Within r2SCAN, a neutral Ga-on-As antisite (site 5 of 7) in Ga7AlAs7Sb (space group R3m) (48-atom cell) is found to have a mean outward shift of the defect site's first shell of neighbours of -0.016 Å and a largest shift of a host atom of 0.053 Å.
A neutral W-site vacancy (V_W) in Zr2WTi2C5 (space group R3m) (40-site supercell) was studied in r2SCAN, where its mean outward shift of the defect site's first shell of neighbours equals 0.069 Å and its largest shift of a host atom equals 0.084 Å.
A neutral Pd-site vacancy (V_Pd) (next to 2 Ag, 8 Pd and 2 Pt) in PtPd6Ag (space group P4/mmm) (32-site supercell) was studied in r2SCAN, where its mean outward shift of the defect site's first shell of neighbours equals -0.049 Å and its largest shift of a host atom equals 0.076 Å.
A neutral Ni-site vacancy (V_Ni) (next to 4 Fe and 8 Pd) in MnFe2Pd4Ni5 (space group P4mm) (48-site supercell) was studied in PBEsol, where its mean outward shift of the defect site's first shell of neighbours equals -0.018 Å and its largest shift of a host atom equals 0.039 Å.
A neutral Al-site vacancy (V_Al) (site 3 of 3) in WAl3 (space group Pmm2) (32-site supercell) was studied in r2SCAN, where its mean outward shift of the defect site's first shell of neighbours equals -0.048 Å and its largest shift of a host atom equals 0.154 Å.
Within r2SCAN, a neutral Sc-site vacancy (V_Sc) (site 3 of 3) in Sc5ZrSb6 (space group C2/m) (48-site supercell) is found to have a mean outward shift of the defect site's first shell of neighbours of -0.042 Å and a largest shift of a host atom of 0.050 Å.
Within r2SCAN, a neutral Sr-on-Bi antisite in SrBi2O6 (space group P-31m) (27-atom cell) is found to have a mean outward shift of the defect site's first shell of neighbours of 0.248 Å and a largest shift of a host atom of 0.257 Å.
A neutral Cu-on-Sc antisite defect (Cu_Sc) in YSc2Cu (space group Cmcm) (32-site supercell) was studied in r2SCAN (remark: doubtful: the result may have an error that comes from the set-up or the analysis), where its mean outward shift of the defect site's first shell of neighbours equals -0.076 Å.
Within r2SCAN, a neutral Al-site vacancy (V_Al) (site 1 of 3) in Sr2AuAg3Al4 (space group P-4m2) (30-site supercell) is found to have a mean outward shift of the defect site's first shell of neighbours of -0.018 Å and a largest shift of a host atom of 0.209 Å.
A neutral Y-site vacancy (V_Y) in NaYP2S6 (space group P-1) (40-site supercell) was studied in r2SCAN, where its mean outward shift of the defect site's first shell of neighbours equals -0.089 Å and its largest shift of a host atom equals 0.785 Å.
A neutral vanadium-on-Ga antisite defect in VNiGa (space group P63/mmc) (36-site supercell) was studied in r2SCAN (remark: doubtful), where its mean outward shift of the defect site's first shell of neighbours equals 0.004 Å and its largest shift of a host atom equals 0.462 Å.
Within r2SCAN, a neutral Hf vacancy (site 2 of 2) in Hf4ZrC5 (space group I4/mmm) (50-atom cell) is found to have a mean outward shift of the defect site's first shell of neighbours of 0.115 Å and a largest shift of a host atom of 0.120 Å.
A neutral Y-on-Al antisite defect (Y_Al) in YCu3Al2 (space group P6/mmm) (54-site supercell) was studied in r2SCAN, where its mean outward shift of the defect site's first shell of neighbours equals 0.165 Å and its largest shift of a host atom equals 0.166 Å.
Within HSE06, a neutral S-site vacancy (V_S) in BaAl2S4 (barium aluminum sulfide) (space group P4/nbm) (28-site supercell) is found to have a mean outward shift of the defect site's first shell of neighbours of -0.147 Å and a largest shift of a host atom of 0.209 Å.
A neutral Ga-site vacancy (V_Ga) in Ti2Ga (space group I4/mmm) (27-site supercell) was studied in r2SCAN, where its mean outward shift of the defect site's first shell of neighbours equals -0.096 Å and its largest shift of a host atom equals 0.234 Å.
A neutral S-on-Te antisite defect (S_Te) (next to 1 Mg and 3 Zn) in ordered Mg0.25Zn0.75S0.25Te0.75 (space group Amm2) (32-site supercell) was studied in r2SCAN, where its mean outward shift of the defect site's first shell of neighbours equals -0.227 Å and its largest shift of a host atom equals 0.280 Å.